Calculated properties

We ran PET-MAD-S 1.6 (machine-learned potential) on HfRu₂Sb [P4/mmm] and found that its incompressibility is 170 GPa.

We ran PBEsol on Pb3SSe2 [P-3m1] and found that its incompressibility is 56 GPa.

When SrInClBr₂ [P2₁/m] is calculated with PBEsol, the incompressibility is 14 GPa.

We ran PET-MAD-S 1.6 (machine-learned potential) on PtCu₂Zn₃ [P4/mmm] and found that its incompressibility is 126 GPa.

We ran PET-OMat-S (machine-learned potential) on NiPt₅Co₂ [I4/mmm] and found that its incompressibility is 204 GPa.

We ran PBEsol on In₄NP₂As [P4̄m2] and found that its incompressibility is 74 GPa.

When GeSi₅ [Cmc2₁] is calculated with r2SCAN, the incompressibility is 82 GPa.

When P₂S₃ [Pnma] is calculated with PET-OMat-S+D3(BJ) (machine-learned potential), the incompressibility is 23 GPa.

We ran PET-OMAD-S (machine-learned potential) on Ti₃Bi [Pm3̄n] and found that its incompressibility is 110 GPa.

When LiAgAl₂Se₄ [I4̄] is calculated with PBEsol, the incompressibility is 49 GPa.

We ran SevenNet-l3i5 (machine-learned potential) on Zr₂TiO [C2/c] and found that its incompressibility is 158 GPa.

When In₄Ga₂P₃Bi₃ [Pmm2] is calculated with PBEsol, the incompressibility is 51 GPa.